formula & symmetry & case & theory & result \\
\hline
IrB2 (iridium diboride) & No. 59 & (100) face, 7.8 Å film & WC & work function 5.26 eV \\
Y2Pd2In(100) slab & No. 127 & 11.5 Å film & PBEsol & surface energy σ 1.46 J/m2 \\
MoPt2 & No. 63 & neutral molybdenum monovacancy (VMo), 36-atom cell & HSE06 & density of states N(E) averaged over approximately E_F ± 0.4 eV 0.474 states/eV per atom \\
Ba3SnCl2(001) slab & No. 71 & 13.7 Å film & r2SCAN & IP 1.63 eV \\